1. ScPt<sub>5</sub>In<sub>2</sub> (space group I4/mmm), +1.5% biaxial strain parallel to (001): TPSS density of states N(E) averaged over approximately E<sub>F</sub> ± 0.2 eV 0.270 states/eV per atom
2. MgZrPt (space group P-62m): DFT (PBEsol) density of states N(E) averaged over approximately E<sub>F</sub> ± 0.2 eV 0.763 states/eV per atom, G<sub>Hill</sub> 33.84 GPa, VRH Young's modulus 93.43 GPa, elastic stiffness c11 172.3 GPa, elastic stiffness c12 103.8 GPa, elastic stiffness c13 120.8 GPa
3. ZrNb<sub>2</sub>Ti<sub>3</sub>Ge<sub>2</sub>Si (space group Amm2): vdW-DF-cx density of states N(E) averaged over approximately E<sub>F</sub> ± 0.2 eV 0.353 states/eV per atom
4. V<sub>5</sub>Se<sub>4</sub> (space group I4/m), +0.75% biaxial strain parallel to (001): MVS (remark: doubtful: the average over energy may be far from the value at the Fermi level itself, and can even change the other way) density of states N(E) averaged over approximately E<sub>F</sub> ± 0.2 eV 0.729 states/eV per atom
5. TaS<sub>2</sub> (space group R-3m), -2% uniaxial deformation along [11-20]: HSE06+D3(BJ) density of states N(E) averaged over approximately E<sub>F</sub> ± 0.2 eV 0.378 states/eV per atom, average Fermi velocity 6.823 10⁵ m/s
6. VRh (space group Cmmm), -2% biaxial strain in the (001) plane: MGGAC density of states N(E) averaged over approximately E<sub>F</sub> ± 0.2 eV 0.506 states/eV per atom, average Fermi velocity 3.355 10⁵ m/s
7. Hf2TaVGe2 (space group Immm): HSE06 hybrid DFT density of states N(E) averaged over approximately E<sub>F</sub> ± 0.2 eV 0.326 states/eV per atom
8. Sc<sub>4</sub>SbTe<sub>3</sub> (space group Pmm2): WC density of states N(E) averaged over approximately E<sub>F</sub> ± 0.2 eV 0.658 states/eV per atom
9. WRu (space group Pm-3m): DFT (PBEsol) density of states N(E) averaged over approximately E<sub>F</sub> ± 0.2 eV 1.768 states/eV per atom, average Fermi velocity 3.639 10⁵ m/s, electron spin polarization in an energy window around E<sub>F</sub> 13.59 %, largest atomic spin magnetic moment 0.377 μ_B
10. Ni4Au3In3 (space group P2/m): HSE06 hybrid DFT density of states N(E) averaged over approximately E<sub>F</sub> ± 0.2 eV 0.333 states/eV per atom
11. MnMoP2 (space group P63/mmc): DFT-LDA density of states N(E) averaged over approximately E<sub>F</sub> ± 0.2 eV 0.570 states/eV per atom, largest atomic spin magnetic moment 1.204 μ_B
12. RuCu2O5 (space group I4mm), -0.8% biaxial strain in the (001) plane: DFT-LDA density of states N(E) averaged over approximately E<sub>F</sub> ± 0.2 eV 0.251 states/eV per atom